Calculated properties

compound; space group; theory; remark; ΔEf [eV atom⁻¹]
Ge2O6Zr; P-31m; LDA; -; -2.6
BaCaLa2Rh; P4/mmm; PET-OMAD-S (machine-learned potential); -; -0.2
Ti2PdAu; Fm-3m; TM; -; -0.3
CTaV; Cm; r²SCAN; -; -0.6
TiAgIn; P63/mmc; HSE06; -; 0.0
AsCdPSi; I212121; r2SCAN+D3(BJ); -; -0.2
GeLi2SnTe4; Fmm2; PET-OMat-S (machine-learned potential); -; -0.5
Al2IrPt; P4/mmm; optPBE-vdW; -; -0.9
Ga3ZnZr2; R-3m; vdW-DF2; -; -0.2
MgNaAgSnS4; I-4; PBEsol; -; -0.8
ReS2Se4Sn2; P3m1; HSE06; doubtful: it includes the strain energy of another functional's geometry; -0.2
MgSnBi2; I-42d; r2SCAN+D3(BJ); doubtful: it includes the strain energy of another functional's geometry; 0.0
Ga5IrTa; P4/mmm; HSE06; -; -0.3
Al6BGaN8; P-4m2; PBEsol; -; -1.3
Cd3MnSe4; P-42m; PBEsol; -; -0.5
OS5W2; C2/m; r²SCAN; -; -0.5
As4Mo2TaW; Amm2; optPBE-vdW; doubtful: it includes the strain energy of another functional's geometry; -0.1
Mg4GeTe3S2; Cm; r²SCAN; -; -1.0
RbNaCdTe2; I-4m2; HSE06; -; -0.9
Mg2CdZn2O5; R3m; HSE06; -; -1.9
CCa2CuIr; P4/mmm; r²SCAN; -; -0.2
K2PdClBr3; Amm2; r2SCAN+SOC; -; -1.5
ScAl2Si; I-4m2; TPSS; -; -0.4
Ga2N4SnZn; Pmm2; PET-OMat-S (machine-learned potential); -; -0.2